formula	space group	case	method	G_VRH [GPa]	polycrystalline Young's modulus (Hill) [GPa]	C11 [GPa]	C12 [GPa]	C13 [GPa]	C33 [GPa]
ordered Si0.5Ge0.25Sn0.25	P-4m2	(001) biaxial strain, ε = -2%	PBEsol	46.22	115.6	150.0	28.21	52.09	131.6